DFT results

## corundum (alumina), interstitial hydrogen atom next to a native oxygen interstitial, charge 0, spin 1/2, about C1 symmetry, nucleus: H with 1 O at 1.00 Å, part of the defect, 2.29 Å from the atom with the most spin
PBEsol on HSE06 geometries results
remark: this charge is never the stable one
isotropic component of the ¹H hyperfine tensor: -17.4 MHz
T(¹H) (A∥ = A_iso + 2T): 18.2 MHz
spin density integrated over the atom's Voronoi cell: 0.015 electrons

## sinoite (disilicon dinitride oxide), oxygen vacancy defect next to an interstitial hydrogen atom, charge -2, spin 1/2, about C1 symmetry, nucleus: H with 1 Si at 1.56 Å, part of the defect, 1.56 Å from the atom with the most spin
PBEsol on HSE06 geometries results
isotropic component of the ¹H hyperfine tensor: -17.5 MHz
T(¹H) (A∥ = A_iso + 2T): -3.31 MHz
spin density integrated over the atom's Voronoi cell: 0.041 electrons